an isolated pair of neutral Zn and La atoms, lowest electronic state found
functional: scalar-relativistic r2SCAN
highest occupied orbital energy (0.3 Å apart): -2.75 eV
highest occupied orbital energy (0.35 Å apart): -2.88 eV
highest occupied orbital energy (0.4 Å apart): -2.20 eV
highest occupied orbital energy (0.45 Å apart): -3.19 eV
highest occupied orbital energy (0.5 Å apart): -3.77 eV
highest occupied orbital energy (0.6 Å apart): -3.08 eV

neutral Kr atom interacting with a neutral Ba atom in vacuum, energetically lowest electronic state obtained
functional: scalar-relativistic r2SCAN
highest occupied orbital energy (3.75 Å apart): -3.07 eV
highest occupied orbital energy (4 Å apart): -3.12 eV

neutral Ca atom interacting with a neutral Mo atom in vacuum, energetically lowest electronic state obtained
functional: scalar-relativistic r2SCAN
highest occupied orbital energy (0.6 Å apart): -4.89 eV
highest occupied orbital energy (0.7 Å apart): -4.82 eV
highest occupied orbital energy (0.8 Å apart): -5.75 eV
highest occupied orbital energy (0.9 Å apart): -5.20 eV
highest occupied orbital energy (1 Å apart): -4.46 eV
highest occupied orbital energy (1.1 Å apart): -4.37 eV

neutral Co atom interacting with a neutral Ge atom in vacuum, energetically lowest electronic state obtained
functional: scalar-relativistic r2SCAN
highest occupied orbital energy (0.6 Å apart): -3.11 eV
highest occupied orbital energy (0.7 Å apart): -5.96 eV
highest occupied orbital energy (0.8 Å apart): -5.51 eV
highest occupied orbital energy (0.9 Å apart): -5.48 eV
highest occupied orbital energy (1 Å apart): -4.75 eV
highest occupied orbital energy (1.1 Å apart): -3.82 eV

neutral Sc atom interacting with a neutral In atom in vacuum, energetically lowest electronic state obtained
functional: scalar-relativistic r2SCAN
remark: the basis may hold a barely bound electron too tightly
highest occupied orbital energy (0.25 Å apart): -0.88 eV

neutral N atom interacting with a neutral Fe atom in vacuum, energetically lowest electronic state obtained
functional: scalar-relativistic r2SCAN
highest occupied orbital energy (0.4 Å apart): -4.58 eV
highest occupied orbital energy (0.45 Å apart): -4.63 eV
highest occupied orbital energy (0.5 Å apart): -3.78 eV
highest occupied orbital energy (0.6 Å apart): -3.26 eV
highest occupied orbital energy (0.7 Å apart): -3.23 eV
highest occupied orbital energy (0.8 Å apart): -3.39 eV

neutral Ni atom interacting with a neutral Ta atom in vacuum, energetically lowest electronic state obtained
functional: scalar-relativistic r2SCAN
highest occupied orbital energy (0.35 Å apart): -6.82 eV
highest occupied orbital energy (0.4 Å apart): -6.59 eV
highest occupied orbital energy (0.45 Å apart): -5.54 eV
highest occupied orbital energy (0.5 Å apart): -4.76 eV
highest occupied orbital energy (0.6 Å apart): -4.32 eV
highest occupied orbital energy (0.7 Å apart): -3.86 eV

neutral Ca atom interacting with a neutral Ir atom in vacuum, energetically lowest electronic state obtained
functional: scalar-relativistic r2SCAN
highest occupied orbital energy (1.3 Å apart): -3.25 eV
highest occupied orbital energy (1.4 Å apart): -3.31 eV
highest occupied orbital energy (1.5 Å apart): -3.43 eV
highest occupied orbital energy (1.6 Å apart): -3.62 eV
highest occupied orbital energy (1.8 Å apart): -3.91 eV
highest occupied orbital energy (2 Å apart): -3.94 eV

neutral Zn atom interacting with a neutral Xe atom in vacuum, energetically lowest electronic state obtained
functional: scalar-relativistic r2SCAN
highest occupied orbital energy (3.5 Å apart): -5.97 eV
highest occupied orbital energy (3.75 Å apart): -6.08 eV

isolated Ar⁰–Ar⁰ atom pair, energetically lowest electronic state obtained
functional: scalar-relativistic r2SCAN
highest occupied orbital energy (0.45 Å apart): -1.78 eV
highest occupied orbital energy (0.5 Å apart): -2.35 eV
highest occupied orbital energy (0.6 Å apart): -3.63 eV
highest occupied orbital energy (0.7 Å apart): -3.85 eV
highest occupied orbital energy (0.8 Å apart): -3.41 eV
highest occupied orbital energy (0.9 Å apart): -2.63 eV

neutral Rb atom interacting with a neutral Sr atom in vacuum, energetically lowest electronic state obtained
functional: scalar-relativistic r2SCAN
highest occupied orbital energy (2.2 Å apart): -1.76 eV
highest occupied orbital energy (2.4 Å apart): -2.04 eV
highest occupied orbital energy (2.6 Å apart): -2.16 eV
highest occupied orbital energy (2.8 Å apart): -2.16 eV
highest occupied orbital energy (3 Å apart): -2.10 eV
highest occupied orbital energy (3.25 Å apart): -1.99 eV

neutral O atom interacting with a neutral Si atom in vacuum, energetically lowest electronic state obtained
functional: scalar-relativistic r2SCAN
highest occupied orbital energy (0.1 Å apart): -2.60 eV
highest occupied orbital energy (0.125 Å apart): -1.34 eV
highest occupied orbital energy (0.15 Å apart): -2.10 eV
highest occupied orbital energy (0.2 Å apart): -4.77 eV
highest occupied orbital energy (0.25 Å apart): -6.32 eV
highest occupied orbital energy (0.3 Å apart): -6.01 eV

neutral Mo atom interacting with a neutral Cs atom in vacuum, energetically lowest electronic state obtained
functional: scalar-relativistic r2SCAN
highest occupied orbital energy (2.4 Å apart): -2.94 eV
highest occupied orbital energy (2.6 Å apart): -2.75 eV
highest occupied orbital energy (2.8 Å apart): -2.67 eV
highest occupied orbital energy (3 Å apart): -2.64 eV

neutral Sr atom interacting with a neutral Hg atom in vacuum, energetically lowest electronic state obtained
functional: scalar-relativistic r2SCAN
highest occupied orbital energy (0.35 Å apart): -4.44 eV
highest occupied orbital energy (0.4 Å apart): -3.21 eV
highest occupied orbital energy (0.45 Å apart): -3.02 eV
highest occupied orbital energy (0.5 Å apart): -2.80 eV
highest occupied orbital energy (0.6 Å apart): -2.76 eV
highest occupied orbital energy (0.7 Å apart): -3.06 eV

neutral Mo atom interacting with a neutral Te atom in vacuum, energetically lowest electronic state obtained
functional: scalar-relativistic r2SCAN
highest occupied orbital energy (0.35 Å apart): -5.36 eV
highest occupied orbital energy (0.4 Å apart): -4.61 eV
highest occupied orbital energy (0.45 Å apart): -4.75 eV
highest occupied orbital energy (0.5 Å apart): -4.69 eV
highest occupied orbital energy (0.6 Å apart): -4.00 eV
highest occupied orbital energy (0.7 Å apart): -4.03 eV

neutral Mg atom interacting with a neutral K atom in vacuum, energetically lowest electronic state obtained
functional: scalar-relativistic r2SCAN
highest occupied orbital energy (1.5 Å apart): -2.46 eV
highest occupied orbital energy (1.6 Å apart): -2.48 eV
highest occupied orbital energy (1.8 Å apart): -2.45 eV
highest occupied orbital energy (2 Å apart): -2.35 eV
highest occupied orbital energy (2.2 Å apart): -2.23 eV
highest occupied orbital energy (2.4 Å apart): -2.11 eV